First-principles data

Crystal & System & Functional & Remark & Stable charge with the Fermi level at the VBM of β-Ga2O3 [e] & Stable charge with the Fermi level at the CBM of β-Ga2O3 [e] \\
\hline
C on O's site with added H near the interface of amorphous Al2O3 on β-Ga2O3(-201) & 0.8 Å into the β-Ga2O3 from interface 1 & r²SCAN & one site in one model; shallow levels aren't counted; the passivant doesn't stay bonded at the defect; the defect moves or rebonds away from this site; includes a wider rearrangement of the stack & 7 & -1 \\